1. tantalum tungsten boride (Ta<sub>5</sub>W<sub>4</sub>B<sub>2</sub>) (Cmmm, #65), (170) face: r²SCAN electron work function 4.65 eV
2. ScTiN2 (I41/amd), (001) surface: PBEsol electron work function 2.69 eV
3. Sc-Mn-Rh compound ScMnRh<sub>2</sub> (P4/mmm, #123), (101) face: r²SCAN electron work function 3.95 eV
4. barium palladium arsenide (Ba<sub>4</sub>PdAs<sub>2</sub>) (R-3m, #166), (0001) face: r²SCAN+rVV10 electron work function 2.60 eV
5. neodymium zirconium chromium boride (NdZrCrB<sub>6</sub>) (Pbam, #55), (041) face: r²SCAN electron work function 3.83 eV
6. Nb-W compound NbW<sub>3</sub> (Immm, #71), (114) face: r²SCAN electron work function 4.30 eV
7. (11-20) AlGe<sub>2</sub>Si<sub>2</sub>As surface (P3m1, #156): r²SCAN electron work function 4.86 eV
8. (211) triiron silicide surface (Pm-3n, #223): r²SCAN electron work function 4.28 eV